Calculated properties

Task: estimate the rev-vdW-DF2//r²SCAN+rVV10 result for the reaction Hf* + 4 F* + 3 Hacac(g) → Hf vacancy + HfF(acac)3(g) + 3 HF(g) at a top Hf atom (originally bonded to 6 F) on (100)-oriented HfF₄ surface (1.52 nm² supercell) (remark: r2SCAN+rVV10 missed its lab check on which materials etch).
Answer: ΔE_overall per atom removed 2.70 eV

Task: estimate the HSE06-D3(BJ)//r²SCAN+rVV10 result for the reaction Li* + F* + HBr(g) → Li vacancy + LiBr(g) + HF(g) at a top Li atom (originally bonded to 5 F) on (100)-oriented LiF surface (1.18 nm² supercell) (remark: r2SCAN+rVV10 missed its lab check on which materials etch).
Answer: ΔE_overall per atom removed 3.67 eV

Task: estimate the r²SCAN+rVV10 result for the reaction Hf* + 4 Cl* + 2 CO(g) → Hf vacancy + HfCl4(CO)2(g) at a top Hf atom (originally bonded to 4 O and 3 Cl) on chlorinated (1̄11)-oriented slab of monoclinic HfO₂ with 9.2 × 10¹⁴ chlorine atoms per cm² (1.31 nm² supercell) (remark: not checked against measurements; includes the strain of a crowded layer; may include a rearrangement of the surface).
Answer: ΔE_overall per atom removed 0.87 eV

Task: estimate the r²SCAN+rVV10 result for the reaction Al* + 3 F* + 3 CH3SH(g) → Al(SCH3)3(g) + 3 HF(g) at the added Al atom (originally bonded to 5 F) on α-AlF₃(011̄2) with one extra AlF₃ formula unit (1.92 nm² supercell) (remark: this method missed its lab check on which materials etch).
Answer: ΔE_overall per atom removed 5.78 eV